{"formula": "wurtzite AlN", "sg": "P63mc", "case": "Hf on Al's site next to Hf on Al's site, charge -1, spin 1/2, about Cs symmetry, nucleus: Al with 4 N at 1.85 to 1.91 Å, 3.34 Å from the atom with the most spin, mean of 2 alike", "xc": "HSE06", "remark": "the isotropic part lacks core polarization", "smallest-magnitude principal component of A(²⁷Al) [MHz]": 3.71, "intermediate-magnitude principal value of the ²⁷Al hyperfine tensor [MHz]": 4.28, "largest-magnitude principal value of the ²⁷Al hyperfine tensor [MHz]": 4.87}